Simulation summary

With scalar-relativistic r2SCAN, we obtain for an isolated pair of neutral Hf and Pb atoms (lowest electronic state found) an E(next) − E(lowest) for the electron configurations found at R = 1.8 Å of 0.47 eV, an E(next) − E(lowest) for the electron configurations found at R = 2 Å of 0.77 eV, an E(next) − E(lowest) for the electron configurations found at R = 2.2 Å of 0.38 eV and an E(next) − E(lowest) for the electron configurations found at R = 2.4 Å of 0.06 eV.
Calculations on gaseous SbEt⁻ (doublet, anion of: ethylantimony) with ωB97X-D3(BJ) yield a Sb–C distance (center to ligand) of 2.202 Å.
With RPBE, we obtain for a single Co adatom on fcc Co(100) (remark: the same calculation in r2SCAN+rVV10 missed its lab check on barriers) an activation energy for adatom hopping along the easiest direction of 0.682 eV and an exchange diffusion barrier with a surface atom of 0.974 eV.
With HSE06, we obtain for the Rh interstitial (Rhᵢ) in diamond cubic silicon (charge 0, spin 1/2, about C2v symmetry, nucleus: Si with 4 Si at 2.35 to 2.36 Å, 4.53 Å from the atom with the most spin, mean of 4 alike) (remark: sensitive to the k-mesh; the isotropic part lacks core polarization) a ²⁹Si HFC Axx (principal value of smallest magnitude) of -12.6 MHz, a middle principal silicon-29 HFC value by magnitude of -13.2 MHz and a largest-magnitude principal value of the ²⁹Si hyperfine tensor of -19.3 MHz.